Simulation summary

Within BLYP, TaVNb2S10 (space group Cm) is found to have a V/N of 25 Å³ per atom.
Within PBEsol, Ga3NPAs (space group P3m1) (+3.6% biaxial strain in the (11-20) plane) is found to have an out-of-plane strain normal to (11-20) of -2.639 %.
TaSbO5 (space group P1, no. 1) (P1 order with 67% unlike pairs) was studied in PBE, where its computed band gap equals 1.8 eV.
Within PBEsol, YGa5N6 (space group Cm, no. 8) is found to have an average electron effective mass of 0.17 m_0.
Within r²SCAN, AgCu2Sn (space group R3m, no. 160) (at 4 GPa) is found to have an electronic density of states near the Fermi level (within about 0.2 eV) of 0.205 states/eV per atom.
Within HSE06@PBE, MgZnSi2As4 (space group I-4, no. 82) (-3.6% uniaxial strain along [110], other dimensions held) is found to have a computed band gap of 1.7 eV.
InSnO3Br (space group Pmmm, no. 47) (+2.4% biaxial strain in the (001) plane) was studied in PBEsol, where its mean in-plane stress (negative in compression) equals 6.184 GPa.
Pd7Ga3 (space group C2/m, no. 12) (-3% biaxial strain in the (001) plane, other dimensions held) was studied in r2SCAN+D3(BJ)-ATM (remark: doubtful: the average over energy may be far from the value at the Fermi level itself, and can even change the other way), where its electronic density of states near the Fermi level (within about 0.2 eV) equals 0.258 states/eV per atom.
Within r²SCAN, FeSbO4 (space group F222) (+0.8% biaxial strain in the (100) plane) is found to have a magnetization M of 0.0 μB/atom.
Within LDA, AgInAsI (space group R3m, no. 160) (-4.5% biaxial strain in the (11-20) plane) is found to have a lattice parameter a of 4.220 angstrom, a unit-cell edge length c of 21.19 angstrom, a mass density of 6.202 g/cm^3, an average nearest-neighbor distance of 2.545 angstrom, a shortest As–neighbor distance in the first coordination shell of 2.454 angstrom and a longest As–X distance (X = first-shell neighbor) of 2.587 angstrom.
Within PBEsol, AsIn3O6 (space group R3, no. 146) is found to have an E_form of -1.5 eV atom⁻¹.
Within PBEsol, PbMgSeTe (space group P3m1) (at 1.5 GPa) is found to have a lattice parameter a of 4.221 angstrom, a unit-cell edge length c of 8.478 angstrom, a mass density of 5.560 g/cm^3, an average nearest-neighbor distance of 2.726 angstrom, a shortest Pb–neighbor distance in the first coordination shell of 2.983 angstrom and a longest Pb–X distance (X = first-shell neighbor) of 3.214 angstrom.